First-principles data

With rev-vdW-DF2//r2SCAN+rVV10, we obtain for the removal of one surface atom as NH3(g) on HF-loaded (1.0 per nm²) GaN(10-10) with one F bound to each top Ga and one H bound to each top N (0.99 nm² cell) (remark: not checked against measurements; an upper bound) an E_rem, lowest value among the sites found, any ligands sourced from the surface of 2.59 eV.

Calculations on the removal of one surface atom as Ru(g) on N/Ru(10-10) with 17.4 N atoms nm⁻² adsorbed on the originally clean surface (0.92 nm² cell) with RPBE//r2SCAN+rVV10 (remark: not checked against measurements; a rebuilt layer, which a real surface needn't reach; an upper bound; r2SCAN+rVV10's magnetism here may be an artefact) yield an E_rem, lowest value among the sites found, any ligands sourced from the surface of 6.81 eV.

With HSE06//r2SCAN+rVV10, we obtain for the removal of one surface atom as CF4(g) on H-covered 4H-SiC(000-1) face (H:C = 1:1 in the top layer) after 9.2 H per nm² are replaced by F (0.98 nm² cell) (remark: not checked against measurements; a rebuilt layer, which a real surface needn't reach; an upper bound; on the hexagonally stacked one of this polytype's two terraces; this coverage is unstable against its neighbours, or a lower structure was missed) an E_rem, lowest value among the sites found, any ligands sourced from the surface of 13.55 eV.